DFT results

According to r2SCAN+U, LiMgFeF₆ (Cmmm, No. 65) has a density of 3.42 g/cm³ and an energy above competing phases of 12 meV/atom. According to r2SCAN+rVV10, NpSbTe (P4/nmm) has a volume of 28.9 Å³/atom. According to G0W0 with spin-orbit coupling, Na₂PdSe₂ (Cmc2₁, No. 36) has a calculated band gap of 1.74 eV. According to r2SCAN+rVV10, CsSnI₃ (C2/m, No. 12) has a net magnetic moment of 0.00 μB/atom. According to r2SCAN+U+V, Co₂Mn₃F₁₀ (C2/m, No. 12) (element: Mn) has a mean U by linear response in r2SCAN of 4.62 eV and a mean V to the ligands by linear response in r2SCAN of 1.05 eV. According to r2SCANh, SrSiAs₂ (I4̄2d, No. 122) has a formation energy of -0.76 eV/atom. According to r2SCAN+U, Cr₂F₇ (Imma, No. 74) has a largest atomic moment of 2.40 μB. At the PBEsol level, MoO2 (Imm2) shows a density of 4.99 g/cm³ and a states at Fermi level of 0.31 per eV per atom. Experiment gives MoO2 (P21/c) a density of 6.534 g/cm³.